Computed values

According to r²SCAN+rVV10, YFeI (space group No. 194) has a ρ of 5.71 g/cm3, an E<sub>hull</sub> (compound itself excluded from the hull) of 82 meV per atom, a cohesive energy (E<sub>coh</sub>) of 4.26 eV/atom and a Fermi-level density of states of 0.36 per eV per atom.

At the r²SCAN level, Eu<sub>2</sub>YBe<sub>2</sub>Si<sub>4</sub> (space group No. 65) shows a ρ of 5.11 g/cm3, a cohesive energy (E<sub>coh</sub>) of 4.43 eV/atom and a Fermi-level density of states of 0.62 per eV per atom.

At the GGA-PBE level, HfIrSi (space group No. 198) shows a ρ of 12.19 g/cm3, an E<sub>hull</sub> (compound itself excluded from the hull) of 386 meV per atom, a cohesive energy (E<sub>coh</sub>) of 6.79 eV/atom and a Fermi-level density of states of 0.40 per eV per atom.

According to r²SCAN, Re4Os2BeB2 (space group Pbcn) has a ρ of 18.39 g/cm3, an E<sub>hull</sub> (compound itself excluded from the hull) of 128 meV per atom, a cohesive energy (E<sub>coh</sub>) of 7.11 eV/atom and a Fermi-level density of states of 0.50 per eV per atom.

At the r²SCAN+U level, Rb<sub>3</sub>W<sub>2</sub>F<sub>9</sub> (space group No. 160) shows a ρ of 5.44 g/cm3 and an E<sub>hull</sub> (compound itself excluded from the hull) of 126 meV per atom.

At the r²SCAN level, Eu<sub>2</sub>SiO<sub>4</sub> (space group No. 63) shows a ρ of 6.34 g/cm3, a cohesive energy (E<sub>coh</sub>) of 6.08 eV/atom and a Fermi-level density of states of 0.05 per eV per atom. Experiment gives Eu2SiO4 (monoclinic, P21/c) a density of 6.67 g/cm³ (single crystal, 293 K).

At the r²SCAN level, ScVOs<sub>2</sub>B<sub>2</sub> (space group No. 189) shows a ρ of 11.85 g/cm3, an E<sub>hull</sub> (compound itself excluded from the hull) of -28 meV per atom, a cohesive energy (E<sub>coh</sub>) of 6.91 eV/atom and a Fermi-level density of states of 0.35 per eV per atom.

According to r²SCAN, Ca<sub>4</sub>Mg<sub>4</sub>Co<sub>3</sub>H<sub>19</sub> (space group No. 160) has a ρ of 2.59 g/cm3 and a cohesive energy (E<sub>coh</sub>) of 2.93 eV/atom.